Relaxed structures from a DFT study of these cases:
- a regular Si-Si bond with added 2 Cl near the interface of nitrided SiO2 on Si(001)
- a regular Si-Si bond near the interface of nitrided SiO2 on Si(001)

They can include metastable forms and reference structures, such as a clean host or a free molecule. Learned potentials proposed many of the starting structures, and made any amorphous part.

A periodic cell (Cl2H5N9O79Si169, charge -1, net moment 1 μB), relaxed in r2SCAN:
264
Lattice="12.1738 0 0 0 12.1738 0 0.1774 0.0424 29.7856" pbc="T T T"
O 0.752 5.781 0.122
O 4.855 9.858 0.16
O 7.212 2.613 0.279
Si 10.701 11.72 0.349
Si 1.61 0.292 0.375
Si 4.037 5.397 0.541
Si 8.763 3.057 0.555
O 1.289 3.412 0.616
Si 10.775 7.89 0.585
Si 6.354 10.36 0.618
Si 5.788 1.921 0.661
Si 8.494 7.01 0.716
Si 3.415 9.281 0.726
Si 0.075 6.354 1.551
Si 9.789 1.271 1.727
Si 1.411 2.223 1.738
Si 10.948 9.879 1.808
Si 4.86 3.679 1.886
Si 8.62 4.981 1.869
Si 3.765 7.3 1.873
Si 7.351 8.65 1.902
Si 6.112 0.047 1.992
Si 2.417 10.943 1.964
Si 11.641 1.87 3.082
Si 10.563 5.471 3.077
Si 1.838 6.779 3.109
Si 8.028 0.638 3.208
Si 3.078 3 3.229
Si 6.743 4.35 3.178
Si 5.56 7.941 3.239
Si 9.167 9.302 3.239
Si 0.592 10.325 3.243
Si 4.241 11.664 3.284
Si 9.862 7.352 4.437
Si 0.029 0.061 4.51
Si 7.383 2.505 4.512
Si 11.056 3.68 4.504
Si 2.436 4.913 4.465
Si 6.157 6.133 4.589
Si 1.256 8.531 4.575
Si 4.901 9.79 4.558
Si 8.579 11.053 4.65
Si 3.699 1.277 4.663
Si 1.829 0.673 5.923
Si 5.572 1.9 5.918
Si 9.207 3.122 5.869
Si 0.665 4.319 5.888
Si 4.275 5.529 5.857
Si 8.031 6.76 5.859
Si 11.604 7.955 5.908
Si 3.086 9.175 5.915
Si 6.722 10.421 5.93
Si 10.425 11.656 5.948
Si 4.921 3.733 7.237
Si 8.604 4.945 7.241
Si 7.378 8.575 7.234
Si 2.463 11.016 7.249
Si 6.139 0.076 7.283
Si 9.801 1.319 7.267
Si 1.266 2.521 7.27
Si 0.053 6.138 7.258
Si 3.699 7.343 7.253
Si 11.023 9.797 7.266
Si 7.978 0.694 8.618
Si 11.615 1.938 8.631
Si 3.103 3.141 8.61
Si 6.749 4.349 8.584
Si 10.412 5.56 8.622
Si 1.878 6.752 8.625
Si 5.544 7.962 8.588
Si 9.184 9.203 8.614
Si 0.671 10.408 8.63
Si 4.279 11.656 8.6
Si 0.068 0.094 9.949
Si 4.891 9.807 9.914
Si 3.696 1.323 9.958
Si 7.373 2.534 9.958
Si 11.032 3.766 9.998
Si 2.517 4.954 10.011
Si 6.139 6.15 9.976
Si 9.784 7.378 9.986
Si 1.274 8.58 9.984
Si 8.583 11.037 9.968
Si 1.874 0.734 11.319
Si 5.535 1.923 11.293
Si 9.191 3.178 11.323
Si 7.953 6.738 11.34
Si 11.607 8.016 11.335
Si 3.11 9.178 11.329
Si 6.701 10.434 11.254
Si 10.425 11.674 11.303
Si 0.688 4.355 11.367
Si 4.339 5.586 11.395
Si 6.129 0.085 12.621
Si 9.863 1.364 12.626
Si 7.223 8.58 12.582
Si 2.495 11.05 12.599
Si 1.29 2.533 12.746
Si 5.003 3.733 12.697
Si 12.243 6.205 12.69
Si 10.992 9.86 12.679
Si 8.596 4.952 12.765
Si 3.712 7.412 12.799
Si 9.007 9.27 13.846
Si 8.008 0.755 13.875
Si 3.193 3.121 14.034
Si 0.696 10.519 13.991
Si 4.306 11.599 13.977
Si 11.601 1.98 14.115
Si 10.453 5.625 14.078
Si 1.827 6.819 14.121
Si 6.798 4.285 14.158
Si 5.568 7.992 14.176
Si 9.694 7.535 15.212
Si 8.433 11.102 15.2
Si 3.796 1.243 15.335
Si 12.188 0.099 15.425
Si 2.545 4.934 15.381
Si 1.234 8.737 15.435
Si 7.481 2.396 15.45
Si 11.109 3.869 15.525
Si 6.185 6.083 15.539
Si 4.946 9.906 15.506
Si 11.22 8.936 16.252
Si 10.383 11.11 16.447
Si 1.89 0.876 16.646
Si 5.772 1.284 16.628
Si 7.992 7.011 16.722
Si 6.584 11.207 16.671
Si 9.366 2.984 16.812
Si 0.998 3.901 16.787
Si 4.166 5.869 16.786
Si 3.187 8.95 16.791
O 3.675 7.409 17.032
O 1.521 2.391 17.143
O 7.234 8.475 17.053
Cl 11.312 6.467 17.568
H 10.984 8.836 17.718
Cl 10.801 1.769 17.825
H 5.547 1.808 18.002
O 2.275 12.128 17.954
O 8.674 3.565 18.211
O 1.055 4.626 18.24
N 9.94 11.039 18.17
O 4.126 5.215 18.297
N 7.15 10.785 18.326
N 3.024 9.514 18.448
O 0.429 10.361 18.427
Si 7.023 9.078 18.55
Si 1.942 10.796 18.814
Si 8.497 11.63 18.977
O 8.223 1.092 19.118
Si 8.363 6.616 19.07
O 5.553 8.696 19.067
Si 11.169 10.325 19.184
Si 8.275 2.677 19.535
O 7.067 5.746 19.485
Si 11.141 7.14 19.549
O 8.082 8.216 19.466
Si 4.049 8.743 19.624
Si 0.883 5.028 19.781
Si 3.766 5.603 19.841
N 9.799 6.078 19.933
O 6.806 3.188 20.041
O 3.639 7.215 20.003
O 0.393 6.575 20.07
N 10.957 8.785 20.095
O 11.281 11.487 20.346
O 11.814 4.169 20.385
O 2.38 4.931 20.382
O 1.968 11.084 20.404
O 8.695 11.155 20.527
Si 6.511 4.699 20.577
N 9.33 3.163 20.846
Si 10.29 4.636 20.818
O 4.936 4.955 20.754
O 4.039 9.652 20.976
Si 10.031 11.556 21.369
Si 2.901 10.604 21.631
Si 10.71 8.89 21.84
O 7.363 5.019 21.926
O 9.834 0.767 22.09
Si 9.308 2.259 22.346
O 9.442 8.029 22.338
O 3.44 11.965 22.312
O 10.448 5.188 22.352
O 10.365 10.376 22.396
O 12.034 8.435 22.649
O 2.141 9.717 22.736
O 5.819 0.467 23.111
O 7.854 2.141 23.082
O 10.401 2.847 23.376
Si 7.056 5.605 23.398
O 5.466 5.431 23.488
Si 4.275 0.311 23.577
O 0.439 4.321 23.614
Si 11.001 4.327 23.604
O 7.378 7.181 23.599
Si 0.96 9.11 23.63
Si 8.727 8.067 23.802
Si 6.965 1.158 24.028
O 2.91 5.197 24.003
O 3.845 1.772 24.17
O 8.425 9.567 24.357
O 7.838 4.736 24.518
Si 4.38 5.391 24.65
O 1.48 7.938 24.613
O 0.374 10.291 24.551
O 7.87 12.151 24.604
Si 1.585 4.595 24.709
H 9.597 7.387 24.753
O 4.101 11.385 24.752
O 10.421 4.88 25.002
O 10.282 11.433 25.074
Si 8.741 10.935 25.18
O 6.172 1.911 25.265
Si 4.621 2.436 25.463
O 4.663 4.059 25.53
O 4.528 6.769 25.484
O 1.891 3.268 25.564
Si 8.971 4.575 25.67
Si 11.664 10.92 25.733
O 1.087 5.638 25.812
Si 0.919 7.211 25.948
O 5.347 9.378 25.87
Si 4.336 10.631 26.146
O 11.522 7.442 26.203
O 8.976 3.077 26.275
Si 5.271 7.849 26.445
O 0.353 12.056 26.485
O 2.964 9.967 26.717
O 8.396 10.714 26.737
O 6.755 7.354 26.766
N 3.764 2.021 26.915
O 8.701 5.614 26.856
O 11.264 9.873 26.889
Si 2.289 2.92 27.096
O 1.721 7.717 27.242
O 9.235 8.159 27.235
Si 10.828 8.391 27.309
O 4.841 11.721 27.251
O 10.783 1.463 27.466
Si 8.151 6.989 27.476
Si 9.373 2.225 27.604
O 1.137 2.022 27.746
Si 2.873 8.702 27.74
Si 12.235 0.837 27.768
H 7.255 1.3 27.843
O 4.313 7.938 27.753
N 8.223 1.004 27.884
O 2.342 4.249 28.042
Si 4.208 0.821 28.058
Si 8.45 11.509 28.147
O 9.541 3.295 28.827
O 11.367 8.091 28.785
O 9.872 11.3 28.913
O 2.94 0.396 28.97
O 5.353 1.458 29.006
O 7.923 6.802 29.048
O 7.292 10.812 29.027
H 5.112 5.638 29.158
O 2.562 9.161 29.24
N 0.209 0.103 29.345
Si 2.095 4.712 29.6

A periodic cell (Cl2H5N9O79Si169, charge -2), relaxed in r2SCAN:
264
Lattice="12.1738 0 0 0 12.1738 0 0.1774 0.0424 29.7856" pbc="T T T"
O 0.743 5.774 0.126
O 4.856 9.851 0.164
O 7.212 2.594 0.295
Si 10.691 11.723 0.338
Si 1.604 0.292 0.37
Si 4.032 5.388 0.546
Si 8.761 3.051 0.553
O 1.289 3.414 0.635
Si 10.771 7.887 0.586
Si 6.355 10.364 0.61
Si 5.78 1.916 0.663
Si 8.489 6.999 0.716
Si 3.412 9.28 0.725
Si 0.073 6.345 1.557
Si 9.791 1.265 1.73
Si 1.411 2.214 1.746
Si 10.944 9.878 1.806
Si 4.857 3.67 1.896
Si 8.615 4.97 1.877
Si 3.759 7.293 1.874
Si 7.35 8.645 1.896
Si 6.105 0.04 1.996
Si 2.417 10.942 1.964
Si 11.645 1.847 3.096
Si 10.563 5.446 3.084
Si 1.84 6.758 3.12
Si 8.028 0.622 3.212
Si 3.083 2.976 3.245
Si 6.743 4.33 3.192
Si 5.562 7.921 3.24
Si 9.165 9.289 3.24
Si 0.596 10.306 3.244
Si 4.243 11.647 3.296
Si 9.862 7.334 4.438
Si 0.041 0.033 4.525
Si 7.387 2.482 4.527
Si 11.064 3.656 4.516
Si 2.438 4.889 4.484
Si 6.158 6.111 4.599
Si 1.258 8.511 4.583
Si 4.904 9.766 4.565
Si 3.71 1.256 4.683
Si 8.582 11.035 4.654
Si 1.846 0.63 5.945
Si 5.585 1.87 5.945
Si 9.216 3.088 5.883
Si 0.671 4.281 5.909
Si 4.281 5.494 5.881
Si 8.039 6.728 5.866
Si 11.606 7.926 5.912
Si 3.094 9.138 5.924
Si 6.729 10.39 5.937
Si 10.434 11.623 5.953
Si 7.391 8.545 7.248
Si 6.151 0.036 7.307
Si 9.818 1.281 7.28
Si 1.274 2.473 7.292
Si 4.932 3.697 7.276
Si 8.614 4.913 7.259
Si 0.05 6.107 7.265
Si 3.706 7.309 7.276
Si 11.028 9.765 7.277
Si 2.487 10.969 7.274
Si 8 0.646 8.632
Si 3.112 3.068 8.642
Si 6.768 4.326 8.623
Si 10.422 5.516 8.645
Si 1.873 6.708 8.631
Si 5.561 7.926 8.612
Si 9.197 9.163 8.633
Si 0.682 10.361 8.638
Si 4.309 11.589 8.639
Si 11.629 1.88 8.658
Si 0.08 0.026 9.981
Si 3.693 1.232 10.002
Si 7.383 2.481 9.964
Si 11.044 3.711 10.015
Si 2.506 4.899 10.005
Si 6.167 6.139 10.02
Si 9.797 7.337 10.007
Si 1.282 8.536 9.993
Si 4.947 9.755 9.98
Si 8.608 10.995 9.991
Si 5.546 1.858 11.297
Si 9.202 3.113 11.332
Si 3.118 9.125 11.34
Si 6.776 10.389 11.336
Si 10.45 11.586 11.343
Si 1.871 0.627 11.387
Si 0.707 4.272 11.391
Si 4.316 5.555 11.368
Si 7.99 6.736 11.405
Si 11.631 7.943 11.354
Si 9.878 1.284 12.632
Si 4.947 3.688 12.63
Si 6.164 0.055 12.671
Si 0.091 6.124 12.699
Si 7.381 8.597 12.738
Si 11.028 9.763 12.732
Si 2.49 10.932 12.696
Si 1.289 2.441 12.794
Si 8.578 4.881 12.76
Si 3.732 7.374 12.791
Si 8.039 0.753 13.928
Si 3.203 3.06 14.05
Si 10.482 5.449 14.048
Si 4.317 11.571 14.004
Si 6.688 4.265 14.066
Si 1.866 6.724 14.126
Si 5.586 8.004 14.139
Si 9.217 9.185 14.117
Si 0.694 10.288 14.11
Si 11.596 1.85 14.153
Si 8.584 11.154 15.312
Si 3.831 1.208 15.381
Si 7.415 2.474 15.413
Si 2.549 4.863 15.387
Si 6.094 6.095 15.418
Si 9.774 7.239 15.358
Si 0.113 12.115 15.443
Si 4.978 9.88 15.49
Si 10.954 3.683 15.567
Si 1.218 8.495 15.591
Si 5.836 1.187 16.624
Si 8.793 4.01 16.63
Si 6.652 11.137 16.627
Si 1.909 0.883 16.683
Si 0.889 3.876 16.706
Si 7.962 6.673 16.682
Si 4.198 5.776 16.788
Si 3.233 8.902 16.796
Si 10.351 11.798 16.753
O 3.826 7.415 16.88
Si 11.393 7.982 16.858
H 10.848 9.365 16.881
O 7.228 8.302 16.993
O 1.457 2.389 17.162
Cl 5.378 3.795 17.266
Cl 10.756 1.518 17.646
O 2.277 12.116 17.987
H 5.635 1.329 18.087
O 0.812 4.766 18.075
O 8.736 3.53 18.24
N 7.156 10.697 18.305
N 9.918 11.019 18.256
O 3.725 5.534 18.353
O 0.401 10.372 18.442
Si 7.027 8.97 18.452
N 3.03 9.478 18.464
Si 1.941 10.764 18.813
Si 8.371 6.586 18.983
Si 8.434 11.573 19.042
O 5.559 8.641 19.058
O 8.214 1.044 19.168
Si 11.146 7.37 19.244
Si 11.182 10.432 19.27
O 8.106 8.177 19.407
Si 8.275 2.658 19.504
O 7.119 5.725 19.54
Si 0.823 5.154 19.635
N 9.912 6.12 19.671
Si 4.086 8.772 19.671
O 0.377 6.719 19.757
Si 3.663 5.719 19.92
O 6.807 3.143 20.069
N 10.947 8.902 20.11
O 11.836 4.261 20.337
O 3.65 7.316 20.258
O 2.252 5.031 20.382
O 1.941 11.051 20.412
O 11.272 11.61 20.407
Si 6.471 4.663 20.549
O 8.671 11.133 20.6
Si 10.305 4.714 20.685
O 4.886 4.948 20.676
N 9.345 3.209 20.799
O 4.108 9.774 20.969
Si 10.004 11.601 21.417
Si 2.908 10.632 21.629
Si 10.711 8.932 21.826
O 7.28 4.97 21.944
O 9.768 0.811 22.132
O 10.415 5.272 22.24
Si 9.286 2.335 22.305
O 9.436 8.074 22.324
O 3.394 12.011 22.325
O 10.388 10.417 22.43
O 12.034 8.456 22.642
O 2.17 9.725 22.745
O 5.803 0.508 23.106
O 7.834 2.21 23.074
O 10.372 2.938 23.338
Si 7 5.625 23.378
Si 10.949 4.431 23.513
O 5.402 5.509 23.48
Si 4.259 0.348 23.568
O 0.388 4.414 23.604
O 7.366 7.196 23.565
Si 0.964 9.123 23.613
Si 8.699 8.107 23.768
Si 6.959 1.211 24.004
O 2.864 5.237 24.02
O 3.827 1.806 24.17
O 8.372 9.608 24.329
O 7.744 4.769 24.545
O 1.467 7.948 24.61
O 0.375 10.295 24.557
O 7.863 12.206 24.598
Si 1.531 4.634 24.708
Si 4.337 5.431 24.652
H 9.557 7.458 24.751
O 4.101 11.42 24.752
O 10.343 4.989 24.907
O 10.266 11.438 25.074
Si 8.714 10.966 25.155
O 6.162 1.952 25.258
Si 4.611 2.471 25.451
O 4.634 4.093 25.524
O 4.493 6.795 25.512
O 1.84 3.295 25.556
Si 8.938 4.623 25.629
Si 11.651 10.927 25.724
O 1.057 5.661 25.842
Si 0.898 7.238 25.946
O 5.332 9.401 25.879
Si 4.326 10.661 26.141
O 11.5 7.471 26.202
O 9.005 3.128 26.255
Si 5.251 7.874 26.456
O 0.336 12.07 26.477
O 2.954 10.003 26.723
O 8.368 10.74 26.718
O 8.696 5.646 26.842
O 6.734 7.379 26.789
N 3.748 2.049 26.905
O 11.253 9.897 26.902
Si 2.266 2.938 27.077
O 1.696 7.758 27.241
O 9.217 8.191 27.262
Si 10.812 8.414 27.313
O 4.834 11.748 27.25
O 10.778 1.489 27.473
Si 8.139 7.008 27.476
Si 9.37 2.26 27.579
O 1.133 2.028 27.746
Si 2.855 8.734 27.738
Si 12.226 0.848 27.76
N 8.217 1.036 27.85
H 7.25 1.325 27.765
O 4.294 7.97 27.766
Si 4.193 0.849 28.048
O 2.322 4.256 28.044
Si 8.435 11.538 28.123
O 9.525 3.311 28.824
O 11.356 8.097 28.788
O 9.853 11.325 28.902
O 2.933 0.411 28.968
O 5.335 1.482 29.005
O 7.922 6.789 29.049
O 7.283 10.845 29.021
H 5.109 5.628 29.164
O 2.548 9.181 29.246
N 0.201 0.106 29.339
Si 2.088 4.707 29.603

A periodic cell (Cl2H5N9O79Si169, charge -2), relaxed in r2SCAN:
264
Lattice="12.1738 0 0 0 12.1738 0 0.1774 0.0424 29.7856" pbc="T T T"
O 0.749 5.773 0.121
O 4.856 9.85 0.144
O 7.208 2.596 0.275
Si 10.69 11.726 0.344
Si 1.609 0.29 0.374
Si 4.036 5.381 0.547
Si 8.755 3.053 0.562
O 1.291 3.398 0.608
Si 10.768 7.871 0.587
Si 6.352 10.361 0.61
Si 5.781 1.915 0.664
Si 8.487 7.005 0.727
Si 3.417 9.28 0.726
Si 0.066 6.331 1.559
Si 9.782 1.262 1.733
Si 1.411 2.212 1.738
Si 10.938 9.867 1.791
Si 4.855 3.662 1.897
Si 8.607 4.97 1.876
Si 3.757 7.288 1.866
Si 7.341 8.643 1.903
Si 6.101 0.035 1.992
Si 2.415 10.934 1.964
Si 11.643 1.84 3.084
Si 10.556 5.442 3.08
Si 1.835 6.744 3.108
Si 8.022 0.61 3.208
Si 3.075 2.971 3.235
Si 6.74 4.319 3.189
Si 5.553 7.912 3.237
Si 9.168 9.271 3.234
Si 0.586 10.293 3.23
Si 4.239 11.634 3.29
Si 9.853 7.316 4.435
Si 0.029 0.022 4.506
Si 7.377 2.467 4.521
Si 11.048 3.645 4.508
Si 2.434 4.878 4.472
Si 6.144 6.097 4.597
Si 1.248 8.496 4.568
Si 4.894 9.751 4.561
Si 8.575 11.016 4.646
Si 3.695 1.244 4.67
Si 1.832 0.617 5.93
Si 5.569 1.85 5.931
Si 9.205 3.071 5.877
Si 0.664 4.267 5.892
Si 4.27 5.473 5.875
Si 8.022 6.711 5.861
Si 11.601 7.903 5.902
Si 3.08 9.122 5.917
Si 6.721 10.367 5.928
Si 10.425 11.604 5.944
Si 8.595 4.892 7.241
Si 7.366 8.516 7.235
Si 6.138 0.014 7.283
Si 9.801 1.259 7.27
Si 1.267 2.462 7.275
Si 4.914 3.672 7.259
Si 0.047 6.085 7.256
Si 3.69 7.289 7.259
Si 11.019 9.74 7.26
Si 2.468 10.956 7.259
Si 7.98 0.615 8.617
Si 11.62 1.861 8.635
Si 3.1 3.053 8.635
Si 6.75 4.287 8.596
Si 10.409 5.492 8.62
Si 1.872 6.678 8.63
Si 5.535 7.899 8.596
Si 9.184 9.125 8.604
Si 0.671 10.332 8.627
Si 4.293 11.574 8.614
Si 3.695 1.218 9.989
Si 7.373 2.454 9.951
Si 11.031 3.689 9.991
Si 2.51 4.878 10.02
Si 6.137 6.092 9.989
Si 9.784 7.306 9.988
Si 1.272 8.506 9.988
Si 4.897 9.728 9.951
Si 8.582 10.945 9.961
Si 0.07 12.182 9.952
Si 5.55 1.833 11.299
Si 9.194 3.079 11.31
Si 11.613 7.922 11.338
Si 6.728 10.333 11.284
Si 10.427 11.557 11.288
Si 1.872 0.591 11.352
Si 0.683 4.254 11.368
Si 4.336 5.512 11.398
Si 7.955 6.672 11.351
Si 3.099 9.094 11.351
Si 9.86 1.241 12.589
Si 6.141 12.164 12.626
Si 1.295 2.412 12.732
Si 5.018 3.658 12.681
Si 8.591 4.86 12.732
Si 12.24 6.104 12.689
Si 7.269 8.498 12.651
Si 11.001 9.757 12.692
Si 2.448 10.9 12.693
Si 3.715 7.335 12.809
Si 8.022 0.67 13.878
Si 9.078 9.188 13.93
Si 3.206 3.027 13.998
Si 10.442 5.481 14.046
Si 4.311 11.502 13.976
Si 11.61 1.777 14.067
Si 6.804 4.224 14.149
Si 1.835 6.697 14.126
Si 0.64 10.29 14.12
Si 5.564 7.929 14.199
Si 8.448 11.038 15.242
Si 3.811 1.166 15.297
Si 9.697 7.388 15.255
Si 7.502 2.337 15.428
Si 11.159 3.669 15.415
Si 2.587 4.83 15.355
Si 6.178 6.019 15.546
Si 4.932 9.848 15.538
Si 12.208 12.126 15.459
Si 1.155 8.467 15.584
H 10.921 9.667 16.48
Si 1.927 0.785 16.624
Si 5.772 1.268 16.598
Si 10.354 11.115 16.557
Si 9.401 2.906 16.75
Si 1.029 3.782 16.709
Si 7.941 7.008 16.725
Si 6.573 11.211 16.671
Si 4.179 5.796 16.781
Si 11.309 7.923 16.845
Si 3.159 8.853 16.804
O 7.244 8.518 17.03
O 1.568 2.291 17.126
O 3.714 7.339 17.063
Cl 11.093 5.714 17.177
Cl 10.854 1.772 17.89
O 2.329 12.065 17.946
H 5.537 1.794 17.971
O 8.709 3.584 18.115
O 1.166 4.55 18.144
O 4.169 5.174 18.306
N 7.163 10.848 18.337
N 9.936 11.083 18.253
O 0.385 10.409 18.426
Si 7.034 9.143 18.522
N 2.982 9.451 18.456
Si 1.935 10.757 18.805
Si 8.384 6.726 19.049
O 5.557 8.785 19.03
Si 8.484 11.7 19.026
O 8.245 1.166 19.147
Si 11.145 7.503 19.269
Si 11.195 10.515 19.295
Si 8.32 2.776 19.484
O 7.124 5.84 19.549
O 8.093 8.319 19.452
Si 0.891 5.204 19.576
O 0.42 6.78 19.567
Si 4.071 8.767 19.62
Si 3.792 5.628 19.826
N 9.891 6.298 19.798
O 6.845 3.267 19.997
O 3.752 7.235 20.015
N 10.991 9.004 20.169
O 11.849 4.412 20.301
O 2.333 5.107 20.318
O 1.948 11.06 20.397
O 11.298 11.715 20.396
Si 6.533 4.755 20.582
O 8.708 11.258 20.584
Si 10.333 4.856 20.723
N 9.363 3.343 20.781
O 4.944 4.96 20.755
O 4.044 9.678 20.973
Si 10.036 11.71 21.418
Si 2.894 10.612 21.627
Si 10.697 9.025 21.872
O 7.354 5.049 21.958
O 9.813 0.938 22.091
Si 9.274 2.437 22.289
O 10.469 5.362 22.283
O 9.392 8.191 22.318
O 3.438 11.977 22.301
O 10.405 10.529 22.439
O 11.984 8.493 22.702
O 2.129 9.732 22.737
O 7.807 2.259 23.01
O 5.825 0.504 23.095
O 10.331 3.03 23.347
Si 7.036 5.665 23.413
O 5.443 5.503 23.49
Si 4.282 0.33 23.561
O 0.409 4.416 23.606
Si 10.973 4.492 23.551
O 7.37 7.242 23.594
Si 0.95 9.141 23.649
Si 8.69 8.176 23.783
Si 6.971 1.246 23.979
O 2.885 5.244 24.005
O 3.838 1.786 24.156
O 8.356 9.672 24.332
O 7.927 0.106 24.562
O 7.799 4.8 24.551
Si 4.356 5.432 24.648
O 1.474 7.954 24.612
O 0.395 10.321 24.589
Si 1.557 4.641 24.71
H 9.585 7.526 24.732
O 4.116 11.399 24.734
O 10.384 5.036 24.951
O 10.287 11.457 25.09
O 6.17 1.974 25.229
Si 8.726 11.022 25.163
Si 4.611 2.466 25.444
O 4.638 4.088 25.51
O 4.505 6.797 25.501
O 1.867 3.302 25.55
Si 8.975 4.648 25.662
O 1.069 5.669 25.833
Si 11.663 10.945 25.758
O 5.343 9.398 25.872
Si 0.903 7.244 25.953
Si 4.335 10.655 26.138
O 11.506 7.489 26.191
O 9.033 3.146 26.259
Si 5.259 7.873 26.455
O 0.352 12.086 26.496
O 2.962 9.995 26.71
O 8.354 10.785 26.712
O 6.744 7.375 26.77
N 3.755 2.045 26.897
O 8.712 5.662 26.87
O 11.261 9.905 26.919
Si 2.278 2.946 27.081
O 1.705 7.758 27.242
O 9.215 8.211 27.239
O 4.838 11.752 27.233
Si 10.813 8.419 27.316
O 10.783 1.499 27.468
Si 8.143 7.029 27.488
Si 9.38 2.273 27.593
O 1.134 2.049 27.742
Si 2.864 8.735 27.74
Si 12.231 0.865 27.778
H 7.252 1.361 27.833
O 4.301 7.966 27.759
N 8.217 1.057 27.855
Si 4.196 0.845 28.048
O 2.34 4.268 28.035
Si 8.432 11.56 28.135
O 9.53 3.322 28.833
O 11.35 8.072 28.78
O 9.858 11.34 28.892
O 2.929 0.405 28.953
O 5.338 1.478 29
O 7.284 10.851 29.021
O 7.911 6.827 29.054
H 5.113 5.612 29.162
O 2.554 9.188 29.24
N 0.201 0.117 29.344
Si 2.094 4.707 29.604
